Calculated properties

* alpha-magnesium sesquicarbide, carbon vacancy, site 4g at 0.21 0.88 0: r2SCAN with HSE06 band edges unpaired electrons (charge +2) 0.00, unpaired electrons (charge +1) 1, unpaired electrons (charge 0) 0.00
* baddeleyite (zirconia), carbon-on-oxygen substitution paired with a carbon-on-oxygen substitution: PBE0 (remark: C_O–C_O(+6) may not be converged; a level of C_O–C_O may be missing) transition level above valence band (+6/+4) 2.10 eV
* cubic ScMoF6 (110) [Fm-3m], terminated by half a layer of F, with ScMoF2 beneath, from the bulk band edges: DFT-HSE06 electron affinity 3.93 eV
* cubic Y3Au3Sb4 [I-43d], yttrium self-interstitial, in the growth that favours it most: r2SCAN with HSE06 band edges formation energy with Fermi level in mid gap 4.46 eV
* rhombohedral CaSi(BO3)2 [R-3], antisite boron on the silicon sublattice: r2SCAN with HSE06 band edges (remark: further charges may be stable) unpaired electrons (charge +3) 0.00, unpaired electrons (charge +2) 1, unpaired electrons (charge +1) 0.00, unpaired electrons (charge -1) 0.00
* monoclinic C4H4N4O2Zn (10-2) [P2_1/c], H-terminated, with O beneath, from the bulk band edges: DFT-HSE06 electron affinity 1.59 eV
* CsTmS2 [R-3m], N on S's site: r2SCAN+rVV10 with HSE06 band edges zero phonon line (electron capture at charge 0) 2.15 eV, relaxation energy (electron capture at charge 0) 0.74 eV, mean phonon energy (electron capture at charge 0) 23 meV, lower bound on the Huang Rhys factor (electron capture at charge 0) 32.2, classical barrier to nonradiative capture (electron capture at charge 0) 0.68 eV, emission peak if radiative (electron capture at charge 0) 1.42 eV
* orthorhombic Cu2CdSiTe2S2 [Fmm2], aluminum-on-silicon substitution, in the growth that favours it most: r2SCAN with HSE06 band edges formation energy with Fermi level in mid gap 0.42 eV
* delafossite copper indium oxide, migration of the copper interstitial, ion charge: 1, path: the easiest: HSE06 on a learned potential's paths migration barrier 0.17 eV
* trigonal K2TeO3 (potassium tellurite) [P-3]: r2SCAN with HSE06 band edges n type limit below conduction band 0.79 eV
* tetragonal Zn2VO(PO4)2 [I4cm]: r2SCAN+U energy above hull 5 meV/atom, density 3.58 g/cm³
* trigonal ordered CdSe0.5S0.5 [P3m1], fluorine-on-sulfur substitution: r2SCAN+rVV10 with HSE06 band edges (remark: further charges may be stable) transition level above valence band (+1/-1) 1.63 eV, transition level below conduction band (+1/-1) 0.11 eV